DFT results

Se/h-BN (one atom on a free-standing monolayer with a single B vacancy)
functional: r2SCAN+rVV10
remark: barely checked against measurements
binding energy at the most stable site (relative to the free atom, positive if bound): 5.63 eV
energy relative to an adatom on the pristine sheet (at its deepest site): -5.18 eV

Y adatom on free-standing graphene with a divacancy having 4 edge C atoms substituted by O
functional: rev-vdW-DF2 on r2SCAN+rVV10 geometries
remark: the same calculation in r2SCAN+rVV10 missed its lab check
binding energy at the most stable site, relative to the free atom (positive = bound): 4.61 eV
transition-state energy for penetration relative to the free atom: -2.92 eV
ΔE_min (ref. adatom on pristine sheet): -2.91 eV
transition-state energy for passing through the sheet, relative to an adatom on the pristine sheet: -1.23 eV

Ni adatom on free-standing single-layer 1H-MoS2 with a 21.8° tilt boundary of 5- and 7-fold rings containing S-S bonds
functional: r2SCAN+rVV10
remark: this method missed its lab check
binding energy at the most stable site, relative to the free atom (positive = bound): 5.74 eV
transition-state energy for penetration relative to the free atom: -4.30 eV
relative energy of the deepest site (zero: Ni atom in its bulk): -0.89 eV
transition-state energy of through-layer migration, bulk nickel as reference: 0.55 eV
ΔE_min (ref. adatom on pristine sheet): -2.46 eV
transition-state energy for passing through the sheet, relative to an adatom on the pristine sheet: -1.02 eV

NiAl (Pm-3m), Ti-Ti pair (Ti on Al's site), CsCl type structure, 108-site supercell, 4.04 Å apart, on lattice sites 4.05 Å apart, sharing 2 host neighbours
functional: RPBE on rescaled r2SCAN geometries
remark: not checked against measurements; may not be converged with the k-mesh
binding energy E_b (positive values indicate an attractive interaction): 0.037 eV

one Ga atom on free-standing monolayer h-BN with a four-atom hole (one N and its three neighbours)
functional: RPBE on r2SCAN+rVV10 geometries
remark: the same calculation in r2SCAN+rVV10 missed its lab check
binding energy at the most stable site, relative to the free atom (positive = bound): 4.56 eV
ΔE_min (ref. adatom on pristine sheet): -4.63 eV

Re single atom on pristine GaS monolayer, free-standing
functional: RPBE on r2SCAN+rVV10 geometries
remark: the same calculation in r2SCAN+rVV10 missed its lab check; a second code binds it more weakly
binding energy at the most stable site, relative to the free atom (positive = bound): 3.34 eV

single Sc atom on free-standing graphene with a six-atom vacancy (one ring removed) whose 6 edge atoms are substituted by N
functional: HSE06+rVV10 on r2SCAN+rVV10 geometries
remark: the same calculation in r2SCAN+rVV10 missed its lab check
binding energy at the most stable site, relative to the free atom (positive = bound): 6.81 eV
ΔE_min (ref. adatom on pristine sheet): -5.61 eV

single Y atom on freestanding 1T-TiS2 monolayer with two S vacancies at nearest sites on opposite faces
functional: RPBE on r2SCAN+rVV10 geometries
remark: the same calculation in r2SCAN+rVV10 missed its lab check; includes a lasting relaxation of the sheet; the empty opening is metastable
binding energy at the most stable site, relative to the free atom (positive = bound): 5.16 eV
transition-state energy for penetration relative to the free atom: -4.12 eV
ΔE_min (ref. adatom on pristine sheet): 0.65 eV
transition-state energy for passing through the sheet, relative to an adatom on the pristine sheet: 1.68 eV

iridium (Fm-3m), Al_Ir–O_Ir pair (with O off-center), 108-atom host supercell
functional: RPBE on rescaled r2SCAN geometries
remark: the same calculation in r2SCAN missed its lab check on indium's pairs in Cu and Ag; may include binding to the vacancy beside O
E_bind for the most energetically favourable geometry found (positive if bound): 0.867 eV

isolated zinc atom on a free-standing hexagonal BN monolayer with a single nitrogen vacancy
functional: HSE06+rVV10 on r2SCAN+rVV10 geometries
remark: the same calculation in r2SCAN+rVV10 missed its lab check
binding energy at the most stable site, relative to the free atom (positive = bound): 0.49 eV
transition-state energy for penetration relative to the free atom: 3.24 eV
ΔE_min (ref. adatom on pristine sheet): -0.35 eV
transition-state energy for passing through the sheet, relative to an adatom on the pristine sheet: 3.38 eV

lone Li adatom on a suspended h-BN sheet, one layer thick, with a tetravacancy of one N and its three neighbours, its 6 edge atoms replaced by O
functional: RPBE on r2SCAN+rVV10 geometries
remark: the same calculation in r2SCAN+rVV10 missed its lab check
binding energy at the most stable site, relative to the free atom (positive = bound): 0.70 eV
ΔE_min (ref. adatom on pristine sheet): -0.76 eV

single Mo atom on suspended single-layer 1T-PtSe2 with one V_Se in the top face
functional: r2SCAN+rVV10
remark: this method missed its lab check; a lower state that displaces an atom of the sheet isn't counted
binding energy at the most stable site, relative to the free atom (positive = bound): 4.21 eV
relative energy of the deepest site (zero: Mo atom in its bulk): 1.78 eV
ΔE_min (ref. adatom on pristine sheet): -2.60 eV

one Li atom on free-standing pristine monolayer 1H-MoSe2
functional: HSE06+rVV10 on r2SCAN+rVV10 geometries
remark: the same calculation in r2SCAN+rVV10 missed its lab check
binding energy at the most stable site, relative to the free atom (positive = bound): 1.63 eV
transition-state energy for penetration relative to the free atom: 0.83 eV

In single atom + 21.8° 5/7 tilt GB (N-N bonds) in free-standing h-BN monolayer
functional: RPBE on r2SCAN+rVV10 geometries
remark: the same calculation in r2SCAN+rVV10 missed its lab check
binding energy at the most stable site, relative to the free atom (positive = bound): 0.30 eV
transition-state energy for penetration relative to the free atom: 4.16 eV
ΔE_min (ref. adatom on pristine sheet): -0.40 eV
transition-state energy for passing through the sheet, relative to an adatom on the pristine sheet: 4.05 eV

one Na atom on free-standing monolayer 1T-PtSe2 with two Se vacancies, one in each face and as close as they can be
functional: HSE06+rVV10 on r2SCAN+rVV10 geometries
remark: the same calculation in r2SCAN+rVV10 missed its lab check
binding energy at the most stable site, relative to the free atom (positive = bound): 2.83 eV
transition-state energy for penetration relative to the free atom: -1.18 eV
ΔE_min (ref. adatom on pristine sheet): -1.22 eV
transition-state energy for passing through the sheet, relative to an adatom on the pristine sheet: 0.43 eV

copper (Fm-3m), substitutional Si-Cl pair (both on Cu sites), 108-site supercell, 3.09 Å apart, on lattice sites 2.53 Å apart, sharing no host neighbours
functional: r2SCAN
remark: this method missed its lab check on indium's pairs in Cu and Ag
binding energy E_b (positive values indicate an attractive interaction): -0.054 eV

single Rh atom on freestanding 1H-MoS2 monolayer with two adjacent S vacancies in the top S layer
functional: rev-vdW-DF2 on r2SCAN+rVV10 geometries
remark: the same calculation in r2SCAN+rVV10 missed its lab check
binding energy at the most stable site, relative to the free atom (positive = bound): 5.18 eV
transition-state energy for penetration relative to the free atom: -2.01 eV
ΔE_min (ref. adatom on pristine sheet): -1.89 eV
transition-state energy for passing through the sheet, relative to an adatom on the pristine sheet: 1.28 eV

Au single atom on defective free-standing graphene with one C vacancy
functional: r2SCAN+rVV10
remark: this method missed its lab check
binding energy at the most stable site, relative to the free atom (positive = bound): 2.74 eV
transition-state energy for penetration relative to the free atom: -0.17 eV
relative energy of the deepest site (zero: Au atom in its bulk): 1.08 eV
transition-state energy of through-layer migration, bulk gold as reference: 3.65 eV
ΔE_min (ref. adatom on pristine sheet): -2.24 eV
transition-state energy for passing through the sheet, relative to an adatom on the pristine sheet: 0.33 eV

one Ir atom on free-standing pristine graphene, at 4% biaxial tension
functional: rev-vdW-DF2 on r2SCAN+rVV10 geometries
remark: the same calculation in r2SCAN+rVV10 missed its lab check
binding energy at the most stable site, relative to the free atom (positive = bound): 1.83 eV
transition-state energy for penetration relative to the free atom: 3.14 eV

one Cr atom on free-standing monolayer h-BN with a four-atom hole (one N and its three neighbours) whose 6 rim atoms are replaced by O
functional: HSE06+rVV10 on r2SCAN+rVV10 geometries
remark: the same calculation in r2SCAN+rVV10 missed its lab check
binding energy at the most stable site, relative to the free atom (positive = bound): 0.31 eV
transition-state energy for penetration relative to the free atom: 0.24 eV
ΔE_min (ref. adatom on pristine sheet): -0.12 eV
transition-state energy for passing through the sheet, relative to an adatom on the pristine sheet: 0.43 eV

Sn adatom on a free-standing 1H-NbS2 monolayer with a V_S2 column vacancy (top and bottom S of the same column missing)
functional: r2SCAN+rVV10 on rev-vdW-DF2 geometries
remark: this method missed its lab check; noisy, as this method makes the sheet falsely magnetic; a lower state that displaces an atom of the sheet isn't counted
binding energy at the most stable site, relative to the free atom (positive = bound): 3.98 eV
ΔE_min (ref. adatom on pristine sheet): -0.13 eV

copper dialuminide (I4/mcm), interstitial O-O pair, θ phase, 96-atom host supercell, pair separation 2.59 Å, 2 common host neighbors, each O coordinated by 4 Al
functional: r2SCAN
remark: not checked against measurements
binding energy E_b (positive values indicate an attractive interaction): 0.378 eV

one Pt atom on free-standing monolayer 1H-MoS2 with one S vacancy in the upper face
functional: HSE06+rVV10 on r2SCAN+rVV10 geometries
remark: the same calculation in r2SCAN+rVV10 missed its lab check
binding energy at the most stable site, relative to the free atom (positive = bound): 5.66 eV
transition-state energy for penetration relative to the free atom: -0.22 eV
ΔE_min (ref. adatom on pristine sheet): -2.78 eV
transition-state energy for passing through the sheet, relative to an adatom on the pristine sheet: 2.66 eV

Pt single atom + 21.8° 5/7 tilt GB (B-B bonds) in free-standing h-BN monolayer
functional: RPBE on r2SCAN+rVV10 geometries
remark: the same calculation in r2SCAN+rVV10 missed its lab check
binding energy at the most stable site, relative to the free atom (positive = bound): 3.15 eV
transition-state energy for penetration relative to the free atom: 0.18 eV
ΔE_min (ref. adatom on pristine sheet): -2.13 eV
transition-state energy for passing through the sheet, relative to an adatom on the pristine sheet: 1.20 eV